First-principles data

crystal & symmetry & system & method & work function [eV] \\
\hline
ZrW & Pm-3m & (110) surface & DFT-PBE & 4.06 \\
(2 1 1) B2 BePd surface & - & - & DFT-PBE & 4.62 \\